DFT results

Crystal & Symmetry & System & Functional & Remark & Result \\
\hline
cubic Dy$_{2}$O$_{3}$ & - & Br$_\text{O}$ & r2SCAN with HSE06 band edges & a further charge may be stable; this method missed its lab check & highest stable charge 1 e; lowest stable charge 0.00 e \\
isolated (0001)-oriented La$_{2}$O$_{3}$ film with 4 cation layers, taken from the hexagonal P-3m1 structure & - & hkl for a 3.9 × 3.9 × 6.1 Å cell, 2×2 in-plane cell, +3 NH$_{3}$ per face per 53 Å² & r2SCAN+rVV10 & not checked against measurements & mean cation Bader charge in cation layer 1 (counted from the surface, mean of both faces) 2.08 e; mean cation Bader charge in cation layer 2 (counted from the surface, mean of both faces) 2.08 e \\
parallel-plate capacitor of wurtzite-type Ga$_{0.67}$Sc$_{0.33}$N(0001) with both Au(111) plates grounded & - & 8 cation layers, cation-ordered alloy with the minority species in zigzag chains, face-centered cubic Au strained into lattice match with the film, sharp-interface monodomain model, layers indexed from the interface at the tail of P & r2SCAN+rVV10 & not checked against measurements & density of states at the Fermi level in cation plane 1 0.014 per eV per cation; density of states at the Fermi level in cation plane 2 0.0033 per eV per cation; density of states at the Fermi level in cation plane 3 0.00037 per eV per cation; density of states at the Fermi level in cation plane 4 5.7e-05 per eV per cation; density of states at the Fermi level in cation plane 5 9.2e-05 per eV per cation; density of states at the Fermi level in cation plane 6 0.00054 per eV per cation \\
diamond cubic Si & Fd-3m & Ag on Si's site next to interstitial H, charge 0, spin 1, about C3v symmetry, nucleus: Ag with 1 H at 1.96 Å and 3 Si at 2.43 to 2.44 Å, part of the defect, 2.43 Å from the atom with the most spin & DD-PBE0 on HSE06 geometries & transition-metal guests' couplings missed their lab check; not fully relaxed; the orbital term is left out, and may be large & axial ¹⁰⁷Ag hyperfine coupling b (A∥ = a + 2b) 9.59 MHz \\
elementary step *SiH$_{3}$Cl → *SiH$_{3}$ + *Cl on Si-terminated C54-TiSi$_{2}$(111) in the presence of 4.4 preadsorbed CH$_{3}$CH(CH$_{3}$)O per nm² & - & lateral cell area: 1.36 nm² & harmonic transition-state theory on optB88-vdW//rev-vdW-DF2 & the same calculation in rev-vdW-DF2 missed its lab check on clean surfaces' barriers; the surface itself rearranges; the layer rearranges into a lower form than its reference; an adsorbed state may be short-lived; the layer has a lower arrangement that the search missed; the saddle has no imaginary mode on a rigid slab; counts from the reactant's rearranged layer; the top may be too high, as its layer is in a higher form than the reactant's; the search may have missed a lower arrangement of the layer; further bonds break past the saddle & log10 of the forward rate constant in s⁻¹ (200 °C) 0.1; log10 of the forward rate constant in s⁻¹ (300 °C) 1.8; log10 of the forward rate constant in s⁻¹ (400 °C) 2.9 \\
In-Ga-Zn oxide (amorphous, 2:1:3 metal atomic ratio) & - & Zn atom (bonded to 4 O at 1.92 to 2.09 Å), melt-quench model no. 7, without defects & LAK on r2SCAN geometries & such values missed their lab check; a learned potential made the glass & quadrupole coupling C_Q of ⁶⁷Zn 38.8 MHz \\
hexagonal BN & - & Mg$_\text{B}$-N$_\text{B}$ complex, at the measured lattice, charge 0, spin 1/2, about C1 symmetry, nucleus: N with 3 N at 1.31 to 1.41 Å, part of the defect and with the most spin & HSE06 & - & principal ¹⁴N hyperfine value (smallest in size) 15.8 MHz; principal ¹⁴N hyperfine value (middle in size) 16.1 MHz; principal ¹⁴N hyperfine value (largest in size) 105 MHz; core-polarization part of the isotropic ¹⁴N hyperfine coupling -30.3 MHz \\
an adlayer of N(CH3)2 on Al-terminated Ni2Al3(10-11) & - & 1.21 nm² cell & optB88-vdW//rev-vdW-DF2 & not checked against measurements & mean formation energy per adsorbate (5.8 per nm², against CH4(g), NH3(g) and H2(g)) 1.07 eV \\
luzonite Ga$_{0.75}$Al$_{0.25}$As & No. 215 & W$_\text{i}$, ordered alloy & HSE06 & - & distance from the W atom to its nearest neighbour, Ga (charge +3) 2.68 Å; distance from the W atom to its nearest neighbour, Ga (charge +2) 2.59 Å; distance from the W atom to its nearest neighbour, Ga (charge +1) 2.60 Å; distance from the W atom to its nearest neighbour, Ga (charge 0) 2.55 Å \\
CaZrO$_{3}$ crystallized in a perovskite lattice & - & (001) film, biaxial ε$_{∥}$ = 0%, SG Pnma, pc axes a ≤ b & r2SCAN+rVV10 & this method missed its lab check; r2SCAN+rVV10 missed a lab check of how strain shifts anatase's soft mode & soft-mode frequency along a 125 cm-1; soft-mode frequency along c 125 cm-1; soft-mode share of the ionic permittivity along a 0.11; soft-mode share of the ionic permittivity along c 0.12 \\
wurtzite GaN & P63mc & Be on Ga's site next to Mg on Ga's site, net spin 1 μB at charge -1 and 0 μB at charge -2 & HSE06 & the pair isn't bound at some charges; such values missed their lab check & effective phonon energy (charge -1, along the -1/-2 configuration coordinate) 41 meV; relaxation energy (charge -2, from the geometry of charge -1) 0.69 eV; Huang Rhys factor (charge -2, from the geometry of charge -1) 13; effective phonon energy (charge -2, along the -1/-2 configuration coordinate) 49 meV; emission width at 0 K (electron capture at charge -1) 0.48 eV \\
CHOH on acac-precovered Ir(111) (1.9 acac/nm²) & - & 1.61 nm² cell, acac: acetylacetonate & rev-vdW-DF2 & - & shortest bond from adsorbate C to surface Ir 2.05 Å; shortest bond from adsorbate O to surface Ir 2.24 Å; C-H bond length within the adsorbate 1.10 Å; C-O bond length within the adsorbate 1.45 Å; O-H bond length within the adsorbate 1.02 Å \\
amorphous gallium-zinc oxide (5:1 Ga:Zn) & - & O atom (bonded to 3 Ga; 3.04 Å from the defect) at interstitial H (charge -1; as H on metal; nearest metals Ga at 1.7 Å, Ga at 1.8 Å, Ga at 2.8 Å, Ga at 3.0 Å and Ga at 3.6 Å) & HSE06 on r2SCAN geometries & such values missed their lab check; a learned potential made the glass; usually not the lowest form at this charge; includes a lasting rearrangement of the glass & quadrupole coupling C_Q of ¹⁷O 5.11 MHz \\
PtSSe/GaS (top/bottom) heterobilayer, AbbA CbA, PtSSe layer sequence S-Pt-Se from below & - & stacking listed bottom to top, anions in uppercase, layers strained to a common in-plane lattice constant & r2SCAN+rVV10 & not checked against measurements & calculated band gap 1.36 eV \\
W(110) precovered with 0.5 ML O in threefold hollow sites (2×1), with 10.6 F/nm² then adsorbed & - & reaction 1/2 F2(g) → F(surface), A = 1.13 nm² per surface cell & RPBE//r2SCAN+rVV10 & r2SCAN+rVV10 missed its lab check; a rebuilt layer, which a real surface needn't reach & mean reaction energy (from zero up to this coverage) -3.18 eV; mean reaction energy (from 7.1 per nm² up to this coverage) -3.14 eV \\
F_O in amorphous Ga-Zn oxide (Ga:Zn = 1:1) & - & O site, d(O–Ga) = 1.85, 1.89 Å and d(O–Zn) = 2.12, 2.25 Å in the defect-free cell, E$_{F}$ = E$_{CBM}$, chemical potentials from ½F$_{2}$ and ½O$_{2}$ & HSE06 & a learned potential made the glass; not checked against measurements; one site in one model & formation energy (charge +1) -0.06 eV; formation energy (charge -1) 0.37 eV \\
β-Si$_{3}$N$_{4}$(0001) with surface densities of 6.0 nm⁻² for OH and 6.0 nm⁻² for NH & - & band of the antisymmetric deformation of CH3 bonded to N (mixed with the umbrella of CH3 bonded to N; 12 modes per cell) at the reacting site after the step O-H* + Hf(NMe2)4 → O-Hf(NMe2)3* + HNMe2, A$_{cell}$ = 1.5 nm² & rev-vdW-DF2 & not checked against measurements; the product may have lower forms & infrared intensity (per cell, field normal to the surface) 29 km/mol \\
rutile SnO$_{2}$ & - & N$_\text{O}$-Zn$_\text{Sn}$ complex, lowest formation energy configuration for each q & r2SCAN & the supercell may bias an open shell's anisotropy; not checked against measurements & lowest principal value of the elastic dipole (positive if it expands the crystal) (charge +2, Fermi level at the valence band top) -1.1 eV; middle principal value of the elastic dipole (positive if it expands the crystal) (charge +2, Fermi level at the valence band top) 8.4 eV; highest principal value of the elastic dipole (positive if it expands the crystal) (charge +2, Fermi level at the valence band top) 14.1 eV \\
hydrolytic cleavage by H$_{3}$O⁺(aq) of the Si–O bond in Si(OH)$_{3}$-OH & - & microsolvated by 4 extra waters, 1 mol/L etchant, associative route & ωB97M-V/C-PCM//B3LYP-D4 & this method missed its lab check; the change with temperature is unreliable; probably too high, as the hydronium must stay beside the bond & log10 of the Eyring rate per bond in s⁻¹ (80 °C, 1 mol/L of etchant) 0.5; log10 of the Eyring rate per bond in s⁻¹ (160 °C, 1 mol/L of etchant) 0.8 \\
amorphous In-Ga oxide (In:Ga = 1:5) & - & O atom (bonded to 1 In and 2 Ga; 2.55 Å from the defect) at an O vacancy with one H 2.8 Å away (charge -1; as H on metal; the missing O was bonded to 3 Ga; the metals nearest to the vacant site are Ga at 1.5 Å, Ga at 1.7 Å, Ga at 2.2 Å, Ga at 3.2 Å and Ga at 3.3 Å) & r2SCAN & such values missed their lab check; a learned potential made the glass; metals trap two of the electrons, and in HSE06 such forms are almost never as stable as charge +1 & quadrupole coupling C_Q of ¹⁷O -4.97 MHz; field-gradient asymmetry η 0.38 \\
the aqueous half-reaction [TeOF3(OH)2]⁻ + 2 H⁺ + 2 e⁻ ⇌ [TeF3(OH)2]⁻ + H2O & - & - & r2SCAN-D4/SMD//B3LYP-D4 with no outer waters & the same calculation in ωB97M-V/SMD missed its lab check; the method's mean absolute error on like measurements is 0.26 V & standard reduction potential vs SHE 1.04 V \\
α-cristobalite SiO2(101) with 4.9 F per nm² & - & C atom (bonded to 2 H, N and C; C-N 1.49 Å, C-C 1.52 Å) of intact adsorbed Hf(NEtMe)4, coverage 0.61 per nm² & PBEsol ΔSCF on r2SCAN+rVV10 geometries & not checked against measurements & core-level C 1s binding-energy shift (relative to C bonded to 2 H, N and C in gaseous Hf(NEtMe)4) 0.97 eV \\
amorphous InGaZnO$_{4}$ & - & O atom (bonded to 3 In and 1 Ga; to 2 In and 1 Ga without the defect; 3.33 Å from the defect) at interstitial H (charge +1; as a hydroxyl; nearest metals Ga at 2.6 Å, In at 2.7 Å, In at 2.7 Å, Ga at 3.0 Å and Zn at 3.4 Å) & HSE06 on r2SCAN geometries & such values missed their lab check; a learned potential made the glass; includes a lasting rearrangement of the glass & quadrupole coupling C_Q of ¹⁷O 3.81 MHz \\
AlN(10-10), with one OH on each top Al and one H on each top N & - & band of the Al-O stretch of OH bonded to Al (mixed with the bend of OH bonded to Al; 3 modes per cell) at the reacting site before the step O-H* + SiMe3(NMe2) → O-SiMe3* + HNMe2, 0.9 nm² cell & PBEsol & not checked against measurements & infrared intensity (per cell, field normal to the surface) 150 km/mol \\